DFT results

Q: What does GGA-PBEsol give for a (11-20)-oriented surface of 1H-CaAlSi (P-6m2, hexagonal) (8.4 Å thick layer)?
A: The WF is 4.15 eV.

Q: What does GGA-PBEsol give for monoclinic TiW4 (C2/m, monoclinic)?
A: The atomic volume is 15.6 A^3/atom.

Task: estimate the GGA-PBE result for neutral V_C in tetragonal TiNbCN (P4/mmm, tetragonal) (32-site supercell).
Answer: mean outward NN displacement Δr around the defect 0.080 Å and maximum host-atom displacement 0.084 Å

Task: estimate the GGA-PBE result for a (10-10)-oriented surface of δ-AuSn (P6_3/mmc, hexagonal) (3.8 Å thick layer).
Answer: WF 4.30 eV

Q: What does GGA-PBEsol give for tetragonal CdIn (P4/nmm, tetragonal)?
A: The lattice parameter a is 3.154 Å, the unit cell dimension c is 9.286 Å, the D_calc is 8.168 g/cm3, the avg. NN distance rNN is 3.096 Å and the shortest interatomic contact is 3.037 Å.

Q: What does MACE-MPA-0 (machine-learned potential) give for rhombohedral WTi3C4 (R-3m, rhombohedral)?
A: The atomic volume is 10.2 A^3/atom.

Q: What does GGA-PBE give for a (100) surface slab of indium bismuthide (InBi) (approximately 10 Å thick, with P on the outermost Bi sites)?
A: The avg. NN distance rNN is 2.753 Å, the vertical height h between the lowest and highest atoms is 7.000 Å and the substituent–host NN distance in the slab is 2.625 Å.

Task: estimate the LDA result for the (110) surface of MoB (I41/amd) (4.4 Å film).
Answer: density of states within about 0.4 eV of the Fermi energy 0.521 states/eV per atom